First-principles data

Task: estimate the HSE06 result for NaLiO2 (P-6m2) (remark: doubtful: the cell and its end members may not have kept one structure).
Answer: energy relative to the composition-weighted average of LiO and NaO in their P6̄m2 forms 193.1 meV per atom